First-principles data

Within DFT (PBE), a nanosheet of CdGeBr6 is found to have an E_vac − E_CBM of 5.30 eV.